Computed values

| Formula | Case | Functional | Remark | Average polar shift of Zr in the a direction [Å] | Average polar displacement of Zr along b [Å] | Mean Zr polar displacement ⟨u_c⟩ [Å] |
|---|---|---|---|---|---|---|
| perovskite-phase SrZrO3 with Mg occupying 1 of the Zr sites and La occupying 2 of the Sr sites in 8 formula units | most stable configuration found, fully relaxed, P1 symmetry, pseudocubic a ≤ b ≤ c | r²SCAN+rVV10 | not checked against measurements; includes local shifts around the defects | 0.000 | 0.009 | 0.009 |
| perovskite-phase BaZrO3 with Y occupying 1 of the Zr sites and F occupying 1 of the O sites in 8 formula units | lowest-energy configuration found, zero stress, space group Cm, pseudocubic axes with a ≤ b ≤ c | r²SCAN+rVV10 | not checked against measurements; includes local shifts around the defects | 0.013 | 0.001 | 0.001 |
| defective SrZrO3 in the perovskite structure with 1 O vacancy and 1 Zr-site Sr per 8 f.u. | most stable configuration found, fully relaxed, P1 symmetry, pseudocubic a ≤ b ≤ c | DFT (PBEsol) | not checked against measurements; includes local shifts around the defects | 0.064 | 0.018 | 0.038 |